Simulation summary

According to r²SCAN, NiPd4Ag2 (Cmmm) has a mean Bader charge (Ni) of 0.36 e, a mean Bader charge (Pd) of -0.13 e and a mean Bader charge (Ag) of 0.08 e.
At the r²SCAN level, C2Nb4SSb (P-6m2) shows a mean Bader charge (Nb) of 1.45 e, a mean Bader charge (C) of -1.88 e, a mean Bader charge (Sb) of -0.79 e and a mean Bader charge (S) of -1.27 e.
According to r2SCAN+rVV10, PuRb2S4Sc (P2/m) has a mean Bader charge (Rb) of 0.79 e, a mean Bader charge (Sc) of 1.90 e, a mean Bader charge (Pu) of 1.82 e and a mean Bader charge (S) of -1.32 e.
At the r²SCAN level, AuLa2Pt3Zn4 (P-4m2) shows a mean Bader charge (La) of 1.68 e, a mean Bader charge (Pt) of -1.26 e, a mean Bader charge (Au) of -0.75 e and a mean Bader charge (Zn) of 0.29 e.
At the r2SCAN+rVV10 level, As2BeK4 (R-3m) shows a mean Bader charge (K) of 0.75 e, a mean Bader charge (Be) of 1.45 e and a mean Bader charge (As) of -2.22 e.
According to r2SCAN+rVV10, CsScTeSe (R3m) has a mean Bader charge (Cs) of 0.75 e, a mean Bader charge (Sc) of 1.77 e, a mean Bader charge (Te) of -1.19 e and a mean Bader charge (Se) of -1.32 e.
According to r²SCAN, TiNiSi-type AlPdY has a mean Bader charge (Y) of 1.64 e, a mean Bader charge (Pd) of -2.55 e and a mean Bader charge (Al) of 0.90 e.
According to r²SCAN, Zr4Ti (Ibam) has a mean Bader charge (Zr) of 0.04 e and a mean Bader charge (Ti) of -0.18 e.
According to r2SCAN+U, Li2VOF4 (Cc) has a mean Bader charge (Li) of 0.92 e, a mean Bader charge (V) of 2.30 e, a mean Bader charge (O) of -1.01 e and a mean Bader charge (F) of -0.78 e.
At the r²SCAN level, Y4InC2Bi (P-6m2) shows a mean Bader charge (Y) of 1.72 e, a mean Bader charge (In) of -1.21 e, a mean Bader charge (C) of -2.32 e and a mean Bader charge (Bi) of -1.02 e.
At the r²SCAN level, Ti2Bi3Sb (Fmm2) shows a mean Bader charge (Ti) of 1.04 e, a mean Bader charge (Bi) of -0.46 e and a mean Bader charge (Sb) of -0.71 e.
At the r²SCAN level, CrTiVW (F-43m) shows a mean Bader charge (Ti) of 1.14 e, a mean Bader charge (V) of 0.43 e, a mean Bader charge (W) of -1.34 e and a mean Bader charge (Cr) of -0.23 e.
At the r²SCAN level, Fe3Nb (P6_3/mmc) shows a mean Bader charge (Nb) of 1.00 e and a mean Bader charge (Fe) of -0.33 e.
According to r²SCAN, TiNbMnFe (F-43m) has a mean Bader charge (Ti) of 1.31 e, a mean Bader charge (Nb) of 0.72 e, a mean Bader charge (Mn) of -0.85 e and a mean Bader charge (Fe) of -1.18 e.
According to r2SCAN+rVV10, Cs3Pb2PaTe6 (C2/m) has a mean Bader charge (Cs) of 0.76 e, a mean Bader charge (Pb) of 0.80 e, a mean Bader charge (Pa) of 1.94 e and a mean Bader charge (Te) of -0.97 e.
According to r²SCAN, BaCd2Mg6 (P4/mmm) has a mean Bader charge (Ba) of 1.20 e, a mean Bader charge (Mg) of 0.43 e and a mean Bader charge (Cd) of -1.88 e.
At the r²SCAN level, V5Mn (Cmmm) shows a mean Bader charge (V) of 0.17 e and a mean Bader charge (Mn) of -0.85 e.
At the r²SCAN level, AuGeSi (Pmm2) shows a mean Bader charge (Au) of -0.55 e, a mean Bader charge (Ge) of 0.08 e and a mean Bader charge (Si) of 0.47 e.
At the r²SCAN level, Ge2In3NiY3 (P-62m) shows a mean Bader charge (Y) of 1.59 e, a mean Bader charge (Ni) of -0.89 e, a mean Bader charge (In) of -0.25 e and a mean Bader charge (Ge) of -1.56 e.
According to r²SCAN, Hf2Ir (Fd-3m) has a mean Bader charge (Hf) of 1.29 e and a mean Bader charge (Ir) of -2.59 e.
At the r²SCAN level, Ca3GaIn2 (P-3m1) shows a mean Bader charge (Ca) of 1.31 e, a mean Bader charge (In) of -1.28 e and a mean Bader charge (Ga) of -1.35 e.
According to r2SCAN+rVV10, C4H7CdIN2OS2 (P2_1/c) has a mean Bader charge (I) of -0.51 e.
According to r²SCAN, NiPTm (P6_3/mmc) has a mean Bader charge (Tm) of 1.72 e, a mean Bader charge (Ni) of -0.48 e and a mean Bader charge (P) of -1.24 e.
At the r²SCAN level, In5Sr6 (Immm) shows a mean Bader charge (Sr) of 1.26 e and a mean Bader charge (In) of -1.51 e.